Simulation summary

When SrPb5Te6 in C2/m (under 1.5 GPa) is calculated with r2SCAN meta-GGA, the average volume per atom is 34.3 A^3/atom.

We ran MACE-MPA-0 (machine-learned potential) on Gd3GaO in Pm-3m (remark: not the ground state) and found that its formation energy per atom is -1.44 eV per atom.